r2SCAN + SOC run on MnNb2B2 (Immm) finished: orbital moment μL of Mn for b-axis magnetisation = 0.020 Bohr magnetons, Mn orbital moment for magnetization along the c axis = 0.008 Bohr magnetons
r2SCAN with HSE06 band edges run on HfBaN2 (P4/nmm), Ba_Hf, growth conditions most conducive to defect formation finished: formation energy ΔEf with the Fermi level at the center of the bandgap = 2.23 eV
GW (G0W0@r2SCAN) run on LuAlO3 (Pnma) finished: calculated band gap = 8.69 eV
r2SCAN run on BiAuAg2 (Cmcm), 197Au Mössbauer spectrum finished: quadrupole splitting ΔEQ of Au = -0.96 mm/s, Vzz(Au) = -8.77 ×10²¹ V/m², Au quadrupolar asymmetry parameter ηQ = 0.47
r2SCAN with HSE06 band edges run on clinopyroxene ZnCaGe2O6, Sb_Ge, growth conditions most conducive to defect formation (remark: further charges may be stable) finished: formation energy at the VBM for charge state +1 = -1.29 eV, formation energy at the VBM for charge state 0 = 2.20 eV, formation energy at the VBM for charge state -1 = 5.64 eV
r2SCAN run on YbRb2P2O7 (C2/c) finished: number of electrons in occupied 4f states per Yb atom = 13.9
HSE06 + SOC run on Cs2Pd3S4 (Fmmm), holes finished: Seebeck coefficient at 600 K and a carrier concentration of 1e+18 cm⁻³ = 737 μV/K, Seebeck coefficient at 600 K and a carrier concentration of 1e+19 cm⁻³ = 538 μV/K, Seebeck coefficient at 600 K and a carrier concentration of 1e+20 cm⁻³ = 340 μV/K, Seebeck coefficient at 600 K and a carrier concentration of 1e+21 cm⁻³ = 140 μV/K
r2SCAN + SOC run on Ni10NbLa (Pmmm) finished: La orbital moment for magnetization along the c axis = -0.005 Bohr magnetons, orbital moment μL of La for b-axis magnetisation = -0.005 Bohr magnetons
r2SCAN+rVV10 with HSE06 band edges run on AlGaN2(100) (Pmc21) [wurtzite (11-20)]/Bi2Te3(0001) (R-3m) stack finished: valence band offset ΔEv (positive if lower in Bi2Te3) = -0.92 eV, conduction band offset ΔEc (positive if lower in Bi2Te3) = 3.38 eV
r2SCAN + SOC run on Rh9Fe2Cr (P4/mmm) finished: Cr orbital moment for magnetization along the c axis = 0.011 Bohr magnetons, Fe orbital moment for magnetization along the c axis = 0.060 Bohr magnetons, m_orb(Cr) for M ∥ [110] = 0.003 Bohr magnetons, m_orb(Fe) for M ∥ [110] = 0.061 Bohr magnetons
r2SCAN+rVV10 run on AlGaN2(010) (Pmc21) [wurtzite (10-10)] on top of SiO2(001) (I-42d) finished: work of separation W_sep = 0.90 J m⁻², interface dipole Δ = -0.70 eV
r2SCAN run on PbB5O7F3 (Cmc21), at 300 K finished: frequency at 50% cumulative lattice thermal conductivity = 98 1/cm
r2SCAN run on Ir2MgSc (P4/mmm) finished: Vzz(Ir) = -10.8 ×10²¹ V/m², Ir quadrupolar asymmetry parameter ηQ = 0.43, magnitude of the Ir quadrupole coupling constant = 214 MHz, highest-frequency Ir NQR line = 110 MHz
r2SCAN run on α-HgNa finished: Vzz(Hg) = 6.58 ×10²¹ V/m², Hg quadrupolar asymmetry parameter ηQ = 0.22, magnitude of the Hg quadrupole coupling constant = 61.6 MHz, highest-frequency Hg NQR line = 31.0 MHz
r2SCAN+rVV10 with HSE06 band edges run on Si3N4(0001) (P63/m)/PbI2(0001) (P63mc) [4H polytype] stack (remark: this method missed its lab check) finished: conduction band offset ΔEc (positive if lower in PbI2) = 4.83 eV
r2SCAN run on IrGe2 (C2/m) finished: Vzz(Ir) = 13.2 ×10²¹ V/m², Ir quadrupolar asymmetry parameter ηQ = 0.35, magnitude of the Ir quadrupole coupling constant = 260 MHz, highest-frequency Ir NQR line = 133 MHz
HSE06 + SOC run on BiLaO3 (R3c), holes finished: (PF/τ)_max (300 K) = 14 ×10¹⁰ W/(m K² s), (PF/τ)_max (600 K) = 20 ×10¹⁰ W/(m K² s), (PF/τ)_max (900 K) = 19 ×10¹⁰ W/(m K² s)
r2SCAN run on MgInAlF6 (P312) finished: rms thermal displacement of Mg atoms parallel to c at 298 K = 0.135 Å, u_rms,⊥c(Mg, 298 K) = 0.099 Å, rms thermal displacement of In atoms parallel to c at 298 K = 0.186 Å, u_rms,⊥c(In, 298 K) = 0.175 Å, rms thermal displacement of Al atoms parallel to c at 298 K = 0.124 Å, u_rms,⊥c(Al, 298 K) = 0.096 Å
r2SCAN+U run on Y2CoFeO6 (C2/m) finished: C11 = 295 GPa, C12 = 110 GPa, C13 = 154 GPa, C22 = 313 GPa, C23 = 128 GPa, C33 = 327 GPa
r2SCAN run on TaN/InGaAs2(110) contact finished: interfacial energy σ = 0.88 J m⁻²
r2SCAN run on SrPt3Sn2 (P6/mmm) finished: Vzz(Pt) = 1.63 ×10²¹ V/m², Pt quadrupolar asymmetry parameter ηQ = 0.85
r2SCAN+rVV10 run on La6OsCl11 (C2/m) finished: dNN(La–Os) = 2.59 Å, dNN(La–Cl) = 2.88 Å
r2SCAN+U+rVV10 run on Fe2Fr2Cl7 (Cm) finished: Cl spin moment magnitude (with SOC) = 0.11 Bohr magnetons
r2SCAN+U shifted to the HSE06 gap run on Ce2LaO4I (P4/mmm) finished: long-wavelength limit of the optical refractive index n∞ = 2.04, electronic part of the relative permittivity (εel) = 4.15, n at 589 nm = 2.10, Δn (long-wavelength limit) = 0.101, optical anisotropy Δn (589 nm) = 0.126, energy at which direct absorption first reaches 1 per micrometre = 2.94 eV